Calculated properties

| Formula | Symmetry | Case | Theory | Remark | Result |
|---|---|---|---|---|---|
| monoclinic HfZr₂PdNi₃Sb₄ | No. 6 | - | r2SCAN | - | density of states within about 0.4 eV of the Fermi energy 0.444 states/eV per atom |
| FePt2Zn | Pmmm | spins 120° spiral | AM05 | - | density of states within about 0.4 eV of the Fermi energy 0.856 states/eV per atom; highest spin moment of any atom 2.945 μ_B; energy relative to the FM-initialized state 113.0 meV per Fe atom |
| rhombohedral zirconium gallium boride Zr₂GaB | No. 166 | (112̄0) plane strained biaxially by +0.5% | PBEsol | - | theoretical bandgap energy 0.00 eV |
| cubic magnesium titanium oxide Mg₆TiO₈ | No. 225 | +2% strain along [001], no Poisson relaxation | CAM-B3LYP | - | theoretical bandgap energy 8.74 eV |
| Ag2HgSiSe3Te | Cm | +0.75% biaxial strain in the (010) plane | HSE06 | - | longest Se–neighbour distance in the first coordination sphere 2.760 Å; strain perpendicular to the (010) plane -0.740 % |
| rhombohedral PbTl₂Se₂O₈ | No. 166 | - | MS0 | doubtful | hole effective mass (harmonic mean over directions) 2.490 m_0 |
| orthorhombic CS₂ | No. 60 | - | rVV10 | - | theoretical bandgap energy 2.51 eV |
| orthorhombic MoCo₅ intermetallic | No. 65 | - | r2SCAN | - | ΔHf 0.14 eV atom⁻¹ |